Simulation summary

Crystal & Case & Method & Remark & Result \\
\hline
clean Mo(110) surface & surface Mo atom (bonded to 10 Mo, and to 2 C and Mo of the adsorbate; 0.1 Å above the adsorbate-free surface's top heavy atom) beside intact adsorbed Mo(CO)6, coverage = 0.89/nm2 & PBEsol ΔSCF on r²SCAN+rVV10 geometries & its lab check passed, but had no case like this; partly dissociated, with a bond stretched by over 18% & Mo 3d5/2 binding energy (referenced to the Fermi level, calibrated to one measured line) 227.91 eV; ΔE_B(Mo 3d5/2) relative to the substrate line 0.01 eV \\
dimerized (100) surface of Si0.5Ge0.5 with (2×1) periodicity and one hydrogen atom adsorbed on each dimer atom & Mo atom (in ClMoO2; bonded to 2 O and Cl, and to Si of the surface) of the adsorbed product of the step Si-H* + MoO2Cl2 → Si-MoO2Cl* + HCl, coverage = 0.82/nm2 & PBEsol ΔSCF on r²SCAN+rVV10 geometries & its lab check passed, but had no case like this; one random arrangement of the alloy; its calibration, in a metal, may not carry over; the product may have lower forms; less sure, as electrons probably drifted into a level that the hole pulls down; less sure for a transition metal in a compound & Mo 3d5/2 core-electron binding energy (CEBE) from the adsorbate-free substrate's vacuum level on a scale anchored to one measured line 234.85 eV \\
fluorinated (-111) face of monoclinic-phase HfO2 carrying 18.3 fluorine atoms per square nanometer & Mo atom (bonded to 6 C) of intact adsorbed Mo(CO)6, coverage = 0.76/nm2 & HSE06 ΔSCF on r²SCAN+rVV10 geometries & its lab check passed, but had no case like this; the surface is metastable, as it has a lower form; its calibration, in a metal, may not carry over; a bond of the surface opens; less sure for a transition metal in a compound & Mo 3d5/2 core-electron binding energy (CEBE) from the adsorbate-free substrate's vacuum level on a scale anchored to one measured line 234.77 eV \\
TiN(111), with a full layer of O in the places of the next N, and H on one O in three & Mo atom (in C8H27MoN4; bonded to 4 N, and to O of the surface) of reacted Mo(NMe2)4 (turned into C8H27MoN4 (with H3 from the slab, on O)), coverage 1.08 per nm² & r²SCAN ΔSCF on r²SCAN+rVV10 geometries & its lab check passed, but had no case like this; an idealized termination; its calibration, in a metal, may not carry over; other products may be lower; less sure for a transition metal in a compound & Mo 3d5/2 binding energy (referenced to the Fermi level, calibrated to one measured line) 227.70 eV \\
α-cristobalite SiO2 (101) with silanol number α_OH = 4.9 nm⁻² (single silanols) & Mo atom (in Cl4Mo; bonded to 4 Cl, and to O of the surface) of the adsorbed product of the step O-H* + MoCl5 → O-MoCl4* + HCl, coverage = 0.61/nm2 & PBEsol ΔSCF on r²SCAN+rVV10 geometries & its lab check passed, but had no case like this; its calibration, in a metal, may not carry over; the product may have lower forms; less sure, as electrons probably drifted into a level that the hole pulls down; about the mean of a spin-split line; functionals disagree widely; less sure for a transition metal in a compound & Mo 3d5/2 core-electron binding energy (CEBE) from the adsorbate-free substrate's vacuum level on a scale anchored to one measured line 237.99 eV \\
monoclinic HfO2(010) between Mo(110) electrodes & Mo atom (bonded to 14 Mo at 2.67 to 3.19 Å; 4.4 Å into the electrode from the electrode's outer plane) in a stack & r²SCAN ΔSCF & atoms' shifts narrowly missed their lab check; one small model of the interface & Mo 3d5/2 binding energy relative to the Fermi level, calibrated to one measured line 228.13 eV; relative Mo 3d binding energy (mean line inside the electrode set to zero) -0.01 eV \\